Computed values

According to r²SCAN+D4, C20H20F6O4PS12 (space group P-1) (ε = +1.5% along [010], all other strain components zero) has a density of states within about 0.4 eV of the Fermi energy of 0.069 states/eV per atom.
At the r²SCAN+SOC level, Zr3Bi2As (space group Cmcm) shows a density of states within about 0.4 eV of the Fermi energy of 0.515 states/eV per atom.
At the r²SCAN+D3(BJ)-ATM level, Ti3B2O (space group Immm) shows a density of states within about 0.4 eV of the Fermi energy of 0.222 states/eV per atom and an E − E(C2/m ordering) of -24.12 meV per atom.
At the r²SCAN+D3(BJ) level, C4H6Te4 (space group P21/c) shows a density of states within about 0.4 eV of the Fermi energy of 0.113 states/eV per atom.
According to TM, Nb2RuIrO8 (space group Imm2) ((001) biaxial strain, ε_∥ = +1.5%, ε_⊥ = 0) has a density of states within about 0.4 eV of the Fermi energy of 0.226 states/eV per atom, a degree of spin polarisation around E_F of -31.37 %, a max. atomic spin moment m_s of 0.661 Bohr magnetons, an E_strain of 8.079 meV per atom and a mean in-plane stress σ_∥ (positive = tensile) of 7.925 GPa.
At the LDA level, ordered Ge4BiAs0.5P1.5 (space group Pm) shows a density of states within about 0.4 eV of the Fermi energy of 0.371 states/eV per atom.
According to PBEsol, Ta6CoC3S6 (space group C2/m) has a density of states within about 0.4 eV of the Fermi energy of 0.341 states/eV per atom, a degree of spin polarisation around E_F of 2.69 % and a max. atomic spin moment m_s of 0.971 Bohr magnetons.
According to PBEsol, V9Se8 (space group P1) has a density of states within about 0.4 eV of the Fermi energy of 0.643 states/eV per atom.
At the r²SCAN level, AuAg5Sn6 (space group P-3m1) shows a density of states within about 0.4 eV of the Fermi energy of 0.344 states/eV per atom.
At the optPBE-vdW level, NbS2 (space group Pa-3) shows a density of states within about 0.4 eV of the Fermi energy of 1.030 states/eV per atom and a relative energy E_rel (reference: P63/mmc structure) of 389.9 meV per atom.
At the LAK level, WTi2IrO8 (space group Cmm2) (uniaxial strain ε = +1.5% along [001]) shows a density of states within about 0.4 eV of the Fermi energy of 0.246 states/eV per atom.
At the BEEF-vdW level, Co3Ga2SnGe (space group C2/c) (without spin polarization) shows a density of states within about 0.4 eV of the Fermi energy of 0.630 states/eV per atom.
According to PBEsol, Ta3Si5C8 (space group P3m1) has a density of states within about 0.4 eV of the Fermi energy of 0.289 states/eV per atom.
At the vdW-DF-cx level, C6H12AgN2O8 (space group P-1) shows a density of states within about 0.4 eV of the Fermi energy of 0.097 states/eV per atom.
According to PBEsol, CrMoSi2C4 (space group P3m1) has a density of states within about 0.4 eV of the Fermi energy of 0.303 states/eV per atom, a degree of spin polarisation around E_F of 15.23 % and a max. atomic spin moment m_s of 1.862 Bohr magnetons.
At the HSE06+D3(BJ) level, TiMo3Se7Te (space group P3m1) shows a density of states within about 0.4 eV of the Fermi energy of 0.111 states/eV per atom.
According to PBEsol, Fe4Pd4Pt5 (space group I4/m) has a density of states within about 0.4 eV of the Fermi energy of 0.897 states/eV per atom, a degree of spin polarisation around E_F of -33.57 % and a max. atomic spin moment m_s of 3.064 Bohr magnetons.
At the SCAN+rVV10 level, Ru2PO5 (space group I41/amd) shows a density of states within about 0.4 eV of the Fermi energy of 0.170 states/eV per atom.
According to mBEEF, PdNi (space group Cmcm) (alternating spin-up and spin-down (001) planes) has a density of states within about 0.4 eV of the Fermi energy of 0.826 states/eV per atom and a max. atomic spin moment m_s of 1.154 Bohr magnetons.
According to PBEsol, La2NiSb (space group Pnma) has a density of states within about 0.4 eV of the Fermi energy of 0.831 states/eV per atom, a Hill-averaged shear modulus G_H of 27.28 GPa, a Hill Young's modulus E_H of 71.19 GPa, a Voigt-Reuss-Hill Poisson ratio ν_VRH of 0.305, a polycrystalline longitudinal sound velocity of 3.681 km/s and a polycrystalline transverse sound velocity of 1.950 km/s.
At the r²SCAN level, URh2Si2 (space group Fmmm) (+0.75% isotropic strain within the (110) plane) shows a density of states within about 0.4 eV of the Fermi energy of 0.574 states/eV per atom and a max. atomic spin moment m_s of 2.257 Bohr magnetons. In the lab, unstrained URh2Si2 (ThCr2Si2 type, I4/mmm) shows an ordered moment of 2 μB (for U).
According to PBEsol+SOC, LaB6 (space group Pm-3m) has a density of states within about 0.4 eV of the Fermi energy of 0.136 states/eV per atom.
At the HSEsol level, anticotunnite Mg2Si (uniaxial strain ε = +1.6% along [001]) shows a density of states within about 0.4 eV of the Fermi energy of 0.144 states/eV per atom.
According to rev-vdW-DF2, CoRh3Bi4P4 (space group P1) has a density of states within about 0.4 eV of the Fermi energy of 0.282 states/eV per atom.